According to rev-vdW-DF2, the band of the antisymmetric C-H stretch of CH2 bonded to O and Ru (one mode per cell) at the reacting site after the step OMe* → H2C=O* + H* (earlier: OMe is adsorbed alone) on Ru(0001) (clean) (cell area 1.0 nm²) (remark: the product may have lower forms) has a ⟨d⟩ of the stretching bonds of 1.105 Å.
At the LAK on r2SCAN geometries level, an O atom (bonded to 3 Ga at 1.91 to 1.94 Å) in am-Ga₂O₃ (non-defective cell, melt-quench realization 5) (remark: such values missed their lab check; a learned potential made the glass) shows a ¹⁷O quadrupolar coupling constant C_Q of 5.46 MHz.
According to harmonic transition-state theory on optB88-vdW//rev-vdW-DF2, *SiF₄ → *SiF₃ + *F over Ir(100) (remark: the same calculation in rev-vdW-DF2 missed its lab check on barriers) has a log₁₀ of the forward rate constant kf (s⁻¹) at 200 °C of 3.0, a log₁₀ of the forward rate constant kf (s⁻¹) at 300 °C of 4.5, a log₁₀ of the forward rate constant kf (s⁻¹) at 400 °C of 5.6, a log10 of the backward rate constant in site⁻¹ s⁻¹ at 300 °C and unit coverages of 6.5 and a log10 of the reaction probability per gas-surface collision at 300 °C of -8.0.
At the r2SCAN+rVV10 level, zinc blende GaN with Li on 4.17% of the cation sites and Nb on 4.17% of the cation sites (stress-free, one quasi-random Ga44Li2Nb2N48 cell) shows a Bader charge of Ga (average) of 1.65 e, a Bader charge of Nb (average) of 2.36 e, a Bader charge of Li (average) of 0.87 e and a Bader charge of N (average) of -1.65 e.